Simulation summary

Hg4Sr3ZnO8 [R-3m, No. 166] | DFT-r2SCAN (remark: doubtful) | hole effective mass (harmonic mean over directions) 2.306 m_e
MgIn2As2, (10-10) film, about 10 Å thick (on the ordered crystal's own axes), with Al for the outermost In | DFT-PBEsol | E_vac − E_F 4.72 eV
Y5Sc4Rh4 [I4/m, No. 87], (101) slab, 11.8 Å film | DFT-HSE06 (remark: doubtful: it includes the strain energy of another functional's geometry) | surface energy 1.08 J/m²
wurtzite CdSe [P63mc], Cr substituting for Cd, 1 in 18 | TASK | net spin magnetisation per cell 4 μ_B | maximum local spin moment 3.612 μ_B
HfRhCoGa [F-43m, No. 216] | DFT-r2SCAN | magnetic moment 0.25 Bohr magnetons per atom
BiGaO2S [P4mm], P substituting for S, 1 in 6 | DFT-r2SCAN | net spin magnetisation per cell 1 μ_B | maximum local spin moment 0.313 μ_B
ordered GaTe0.5Se0.5 [Pnma, No. 62] | HISS+SOC (remark: doubtful: the cells may be in different spin or electronic states, so their differences needn't come from the stated change) | electron effective mass 0.25 m_e
V2WFe [Fm-3m, No. 225], (110) slab, 4.2 Å film | PBEsol+DMFT | long-time d-shell moment in the paramagnet (maximum over sites) 0.444 μ_B | largest instantaneous d-electron local moment 1.889 μ_B | QP mass enhancement 1.311
HfCu8In3 [P3m1, No. 156], neutral hafnium-on-copper antisite defect (site 4 of 4), 36-atom cell, from the pure elements | MACE-MPA-0 (machine-learned potential) | defect formation enthalpy ΔH_f 0.76 eV
BaRa3F8 [Pm-3m, No. 221] | PET-MAD-S 1.6 (machine-learned potential) | polycrystalline transverse sound velocity 1.934 km s⁻¹ | elastic-constant Debye temperature T_D 230.6 K
Sb6SeTe8, neutral Te vacancy (site 2 of 4) in a sheet, 30-atom cell | vdW-DF3-opt2 | VBM depth below vacuum 5.04 eV
hexagonal diamond Si [P6_3/mmc, No. 194] | DFT-r2SCAN | unit-cell parameter a 3.832 Å | cell length c 6.331 Å; vs experiment: a = 3.8, c = 6.28 Å (δ, hP4, metastable, decompressed from β-Si)